Calculated properties

Calculations on an Y–Y defect pair (Y(Zr)–Y(Zr)) in monoclinic ZrO2 (charge -1, spin 1/2, about C1 symmetry, nucleus: Zr with 7 O at 2.06 to 2.24 Å, 2.12 Å from the atom with the most spin) with DFT-HSE06 (remark: this charge is never the stable one) yield a ⁹¹Zr nuclear quadrupole coupling constant (NQCC) of -13.7 MHz, an asymmetry parameter η of 0.80, an atomic spin population (Voronoi partitioning) of -0.017 electrons, a spin-up minus spin-down s occupation in the atom's PAW sphere of -0.003 electrons, a site-projected net spin of p character (PAW sphere) of -0.001 electrons and a d-orbital spin population in the atom's PAW sphere of -0.014 electrons.